Simulation summary

Formula; Symmetry; Case; Functional; Remark; Bulk modulus B [GPa]; expt.
CaCrBr6; #148; -; DFT (PBEsol); -; 26; -
In2Al4As5P; #156; -; DFT (PBEsol); -; 68; -
Ca4N2BrI; #166; -; DFT (PBEsol); -; 58; -
AgNi8In3; #160; -; PET-OMat-S (machine-learned potential); -; 136; -
Ti4InCN2; #187; -; GFN1-xTB (tight binding); -; 244; -
MnS; I-4m2; -; PET-OMat-S (machine-learned potential); doubtful; 56; MnS (Fm-3m): bulk modulus = 72 GPa
Nb8Co3Cu; C222; -; PET-OMat-S (machine-learned potential); -; 190; -
Ti3Fe4Ga; #123; -; PET-OMat-S (machine-learned potential); -; 173; -
Ba3CaSe4; #123; -; DFT (PBEsol); -; 42; -
CrRu2ZnCd; #59; -; PET-OMat-S (machine-learned potential); -; 107; -
Y3GaO; #221; -; DFT (r2SCAN); -; 91; -
Cs2InH4F; #123; -; DFT (PBEsol); -; 18; -
cesium uranate; #65; -; DFT (PBEsol); -; 38; -
CrPd5Cu2; #139; cell parameters taken from CrNi5Cu2; DFT (PBEsol); -; 568; -
Ga3B3As4Bi2; #156; -; SevenNet-l3i5 (machine-learned potential); -; 68; -
Y2Hf2Ni3; R-3m; -; SevenNet-0 (machine-learned potential); -; 78; -
Zr3PdNi3As4; #6; -; PET-OMat-S (machine-learned potential); -; 131; -
NaCl-type uranium arsenide; -; -; DFT (PBEsol); -; 99; bulk modulus = 90 GPa
Ti2CoNiGe2; #26; -; DFT (PBEsol); -; 179; -
Ca2MgRu2; #71; -; DFT (r2SCAN); -; 75; -
MgZrZn; #129; cell parameters taken from MgZrAg; DFT (PBEsol); -; 52; -
BiTeF; #156; -; rev-vdW-DF2; -; 34; -
W2CoPt2Ni; #99; -; DFT (PBEsol); -; 281; -
Ru4CuGa5; #123; -; DFT (r2SCAN); -; 199; -
Nb2Ir2GaBi; #122; cell parameters taken from Nb2Co2GaBi; hybrid DFT (HSE06); -; 346; -
CaSbO3; #148; -; DFT (PBEsol); -; 129; -
GaAl2As3; #156; -; DFT (PBEsol); -; 72; -
selenium; #221; -; PET-MAD-S 1.6 (machine-learned potential); -; 73; Se (P3121): bulk modulus = 9.097 GPa
Ba5Mg; #12; -; hybrid DFT (HSE06); -; 9; -
KRhSe2; #166; -; DFT (PBEsol); -; 58; -
TaWCo3Ni3; Amm2; -; EAM (force field); -; 163; -
1T-TiS2; P-3m1; -; r2SCAN+D3(BJ); -; 44; bulk modulus = 45.9 GPa